DFT results

[r2SCAN] silver aluminum oxide (AgAl₁₆O₂₄) (C2/m, No. 12): formation energy = -3.13 eV per atom